At the r²SCAN+rVV10 level, the (11-1) surface of CsSiHSe (P21/m) shows a surface formation energy of 0.31 J/m2.
At the PBE level, the (111) surface of MgAgAs (F-43m) shows a surface formation energy of 0.46 J/m2.
At the r²SCAN+rVV10 level, a (112̄6)-oriented CoKO₂ surface (R3̄m, rhombohedral) (spin polarisation off) shows a surface formation energy of 1.46 J/m2.
According to r2SCAN, the (0001) surface of Sr2SF2 (P-3m1) has a surface formation energy of 0.46 J/m2.
According to r2SCAN, a (111)-oriented Heusler GaHfNi₂ surface (spin polarisation off) has a surface formation energy of 2.09 J/m2.
According to r2SCAN, a (101̄2)-oriented ThCu₂N₂ surface (P3̄m1, trigonal) has a surface formation energy of 0.54 J/m2.
At the r²SCAN+rVV10 level, a (001)-oriented Nb₈Ba₃O₁₃ surface (I4/mmm, tetragonal) shows a surface formation energy of 0.77 J/m2.
According to r2SCAN, the (001) surface of TlHf2ZrS6 (Cm) has a surface formation energy of 0.11 J/m2.
At the r2SCAN level, the (331) surface of Sr2PtAu (Fm-3m) shows a surface formation energy of 0.67 J/m2.
At the PBE level, a (001)-oriented La₂Li₂Ge₃ surface (Cmcm, orthorhombic) shows a surface formation energy of 0.86 J/m2.
According to r2SCAN, a (010)-oriented B-Ta₂O₅ surface (C2/c, monoclinic) has a surface formation energy of 1.17 J/m2.
According to r2SCAN, a (213̄1)-oriented Ti₃HfNd₄O₁₄ surface (R3̄m, rhombohedral) has a surface formation energy of 1.19 J/m2.
At the r2SCAN level, a (0001)-oriented Pt₁₉Hf₅ surface (P6̄2m, hexagonal) shows a surface formation energy of 1.79 J/m2.
According to r2SCAN, a (011)-oriented Cu₄Zr₃Ge₄ surface (Immm, orthorhombic) has a surface formation energy of 1.36 J/m2.
At the PBE level, a (101̄2)-oriented hcp Sc surface shows a surface formation energy of 1.24 J/m2.
At the r2SCAN level, a (0001)-oriented CuPtPd surface (P3m1, trigonal) shows a surface formation energy of 1.26 J/m2.
According to r2SCAN, a (201)-oriented PdF2-type MgF₂ surface has a surface formation energy of 0.85 J/m2.
According to r²SCAN+rVV10, a (001)-oriented marcasite-type OsAs₂ surface has a surface formation energy of 2.09 J/m2.
At the r²SCAN+rVV10 level, a (011)-oriented CdBaO₂ surface (Pnma, orthorhombic) shows a surface formation energy of 1.06 J/m2.
According to r2SCAN, a (101)-oriented TaO₅As surface (Pnma, orthorhombic) has a surface formation energy of 1.19 J/m2.
According to r²SCAN+rVV10, the (0001) surface of ThN2H2 (P-3m1) has a surface formation energy of 0.19 J/m2.
According to r²SCAN+rVV10, a (100)-oriented SnCs₂BrF₅ surface (I4mm, tetragonal) has a surface formation energy of 0.19 J/m2.
According to r²SCAN+rVV10, the (001) surface of LiIrP (P4/nmm) has a surface formation energy of 0.63 J/m2.
At the PBE level, a (101̄1)-oriented Rh₃SrB₂ surface (P6/mmm, hexagonal) shows a surface formation energy of 1.42 J/m2.